DFT results

Cr8MnNi3 in C2/m, No. 12 / DFT (r2SCAN) / enthalpy of formation 0.0 eV atom⁻¹